DFT (r2SCAN) predicts that Be_i at the 90° B-core Shockley partial in BAs (#216) (Burgers vector 1/6⟨112⟩, line along ⟨110⟩, glide plane (111), core structure: glide set, with the double-period reconstruction, one defect per 13.5 Å of line) has a distance from Be to its nearest atom (in the bulk, charge +2) of 2.07 Å and a Löwdin charge of Be (in the bulk, charge +2) of 1.60 e. DFT (r2SCAN) gives Be on Si's site at the Lomer edge dislocation in Si (Fd-3m) (Burgers vector 1/2⟨110⟩, line along ⟨110⟩, glide plane (001), core structure: 5/7 ring, one defect per 15.4 Å of line) (remark: the crystal between the cell's cores is strongly sheared) a distance from Be to its nearest atom (at the core, charge -2) of 2.28 Å, a Löwdin charge of Be (at the core, charge -2) of 1.33 e, a distance of its best site from the core's centre (charge -2) of 3.1 Å and an excess Voronoi volume of its best site in the clean core (charge -2) of 20.7 %.